Simulation summary

- N on Si's site near the interface of SiO2 on Si0.75Ge0.25(001) strained to Si, 8.1 Å into the Si0.75Ge0.25 from interface 1: DFT (r2SCAN) (remark: one site in one model; one charge is only metastable; the same calculation in HSE06 missed its lab check) Et − Ev (+1/0), Si0.75Ge0.25 -0.14 eV